Calculations on PdCo3As2 (P4mm, #99) (double counting: fixed, bands: r2scan, kelvin: 600) with r2SCAN+DMFT at 600 K with a fixed double counting yield a magnetic-ion character at the poorer band edge in DMFT, set to 0 if gapless or if a wide band determines the gap of 0.00 %. With r2SCAN+U, we obtain for CuMgFeO3 (P2/m) an average volume per atom of 10.7 Å³ per atom. Calculations on TiTbLa2O6 (P21/m, #11) with r2SCAN+U yield a formation energy of -3.67 eV atom⁻¹. With r²SCAN, we obtain for Cr2BeO4 (Fd-3m, #227) a ρ of 4.78 g cm⁻³, an energy above the convex hull of competing phases of 54 meV atom⁻¹ and an E_coh of 5.71 eV atom⁻¹. When Cr2BeO4 (Pnma) is measured, the density is 4420 kg/m³. With r²SCAN, we obtain for NiCoB (Fmmm, #69) an average volume per atom of 8.6 Å³ per atom. Calculations on Ti4Hf3Na4RbTe14 (P-3m1, #164) with r²SCAN (remark: the magnetic order is undecided) yield a maximum local magnetic moment of 0.95 μB, a net magnetization of 0.01 T, an absolute DOS spin polarization at EF of 4 % and an energy of the lowest non-ferromagnetic order relative to the ferromagnetic state of -1 meV per magnetic atom. With r²SCAN, we obtain for Cs4SiTe4 (P-43n, #218) a calculated Eg of 2.31 eV. Calculations on Y2MnBBi (P2, #3) with r2SCAN+rVV10 (remark: the magnetic order is undecided) yield a maximum local magnetic moment of 3.64 μB, a net magnetization of 0.12 T, an absolute DOS spin polarization at EF of 1 % and an energy of the lowest non-ferromagnetic order relative to the ferromagnetic state of -96 meV per magnetic atom.